Computed values

* amorphous In34Zn34Ga32 oxide: r2SCAN+rVV10 (remark: a learned potential made the glass) material density 5.940 g/cm³, Young's modulus E 100.154 GPa, average coordination number of the cations 4.812, mean bond length ⟨d⟩ 2.028 Å, energy of formation from the elements -1.781 eV/atom
* melt-quenched amorphous GeSeS (atomic ratio Ge:Se:S = 28:37:35): r2SCAN+rVV10 (remark: a learned potential made the glass) material density 3.38 g/cm³
* amorphous Mo50Ni50: r2SCAN (remark: a learned potential made the glass; some cells are partly ordered) material density 9.73 g/cm³
* melt-quenched amorphous Si–B–O (30.8 at.% Si, 3 at.% B and 66.2 at.% O): r2SCAN+rVV10 (remark: a learned potential made the glass) material density 2.185 g/cm³, Young's modulus E 64.221 GPa, average coordination number of the cations 3.916, mean bond length ⟨d⟩ 1.602 Å, energy of formation from the elements -2.941 eV/atom
* melt-quenched amorphous In–Sn–O (23 at.% In, 14.1 at.% Sn and 62.8 at.% O): r2SCAN+rVV10 (remark: a learned potential made the glass) material density 6.795 g/cm³, Young's modulus E 122.098 GPa, average coordination number of the cations 5.739, mean bond length ⟨d⟩ 2.124 Å, energy of formation from the elements -1.780 eV/atom
* melt-quenched amorphous Al–Hf–La–Sc–O (16.3 at.% Al, 9.9 at.% Hf, 6.5 at.% La, 5.3 at.% Sc and 62 at.% O): r2SCAN+rVV10 (remark: a learned potential made the glass) material density 5.775 g/cm³, Young's modulus E 124.512 GPa, average coordination number of the cations 5.630, mean bond length ⟨d⟩ 2.085 Å, energy of formation from the elements -3.547 eV/atom
* amorphous Zr63W37: r2SCAN (remark: a learned potential made the glass) material density 10.107 g/cm³, average coordination number 12.503, mean bond length ⟨d⟩ 3.095 Å, energy of formation from the elements 0.208 eV/atom
* melt-quenched amorphous GeSbSeS (atomic ratio Ge:Sb:Se:S = 23:15:43.4:18.6): a learned potential mass density ρ<sub>m</sub> 4.177 g/cm³, atomic density (N) 33.445 atoms/nm³, average coordination number 2.664
* melt-quenched amorphous In–Sn–O (29.9 at.% In, 8.4 at.% Sn and 61.7 at.% O): r2SCAN+rVV10 (remark: a learned potential made the glass) material density 6.72 g/cm³
* a-TiWB (atomic ratio Ti:W:B = 64:6:30): r2SCAN (remark: a learned potential made the glass) material density 5.52 g/cm³
* a-CoB (atomic ratio Co:B = 89:11): r2SCAN (remark: a learned potential made the glass) material density 8.647 g/cm³, average coordination number 12.315, mean bond length ⟨d⟩ 2.438 Å, energy of formation from the elements 0.080 eV/atom
* melt-quenched amorphous Al–Ta–O (16.7 at.% Al, 16.7 at.% Ta and 66.7 at.% O): r2SCAN+rVV10 (remark: a learned potential made the glass) material density 5.918 g/cm³, Young's modulus E 109.210 GPa, average coordination number of the cations 5.093, mean bond length ⟨d⟩ 1.894 Å, energy of formation from the elements -3.092 eV/atom
* melt-quenched amorphous GaGeTe (atomic ratio Ga:Ge:Te = 12:6:82): r2SCAN+rVV10 (remark: a learned potential made the glass) material density 5.500 g/cm³, Young's modulus E 21.007 GPa, average coordination number 2.603, mean bond length ⟨d⟩ 2.728 Å, energy of formation from the elements -0.024 eV/atom
* amorphous Ge5Se81S14: r2SCAN+rVV10 (remark: a learned potential made the glass) material density 3.939 g/cm³, Young's modulus E 11.659 GPa, average coordination number 2.103, mean bond length ⟨d⟩ 2.324 Å, energy of formation from the elements 0.049 eV/atom
* melt-quenched amorphous Zr–Mg–O (25.7 at.% Zr, 11.5 at.% Mg and 62.8 at.% O): r2SCAN+rVV10 (remark: a learned potential made the glass) material density 4.97 g/cm³
* melt-quenched amorphous Si–Ca–Al–O (24.5 at.% Si, 6.9 at.% Ca, 5.1 at.% Al and 63.5 at.% O): r2SCAN+rVV10 (remark: a learned potential made the glass) material density 2.520 g/cm³, Young's modulus E 67.900 GPa, average coordination number of the cations 4.318, mean bond length ⟨d⟩ 1.836 Å, energy of formation from the elements -3.079 eV/atom
* melt-quenched amorphous La–Hf–Al–O (18.5 at.% La, 11.7 at.% Hf, 7.5 at.% Al and 62.3 at.% O): r2SCAN+rVV10 (remark: a learned potential made the glass) material density 6.72 g/cm³
* melt-quenched amorphous Al–Lu–Hf–O (17.8 at.% Al, 14.7 at.% Lu, 6.2 at.% Hf and 61.2 at.% O): r2SCAN+rVV10 (remark: a learned potential made the glass) material density 6.77 g/cm³
* amorphous Sb38Ge23S39: r2SCAN+rVV10 (remark: a learned potential made the glass) material density 4.597 g/cm³, Young's modulus E 30.324 GPa, average coordination number 2.860, mean bond length ⟨d⟩ 2.546 Å, energy of formation from the elements -0.084 eV/atom
* amorphous B51Mg26Si13Ca10 oxide: r2SCAN+rVV10 (remark: a learned potential made the glass) material density 2.53 g/cm³
* melt-quenched amorphous Ta–Hf–O (19 at.% Ta, 11.2 at.% Hf and 69.8 at.% O): r2SCAN+rVV10 (remark: a learned potential made the glass) material density 8.13 g/cm³
* melt-quenched amorphous GeAsSe (atomic ratio Ge:As:Se = 38:7:55): r2SCAN+rVV10 (remark: a learned potential made the glass) material density 4.52 g/cm³
* a-CoNbW (atomic ratio Co:Nb:W = 69:17:14): r2SCAN (remark: a learned potential made the glass) material density 10.740 g/cm³, average coordination number 12.485, mean bond length ⟨d⟩ 2.631 Å, energy of formation from the elements 0.153 eV/atom
* melt-quenched amorphous La–Si–Al–O (16.7 at.% La, 14.5 at.% Si, 5.9 at.% Al and 62.9 at.% O): a learned potential mass density ρ<sub>m</sub> 4.416 g/cm³, atomic density (N) 68.333 atoms/nm³, average coordination number of the cations 5.461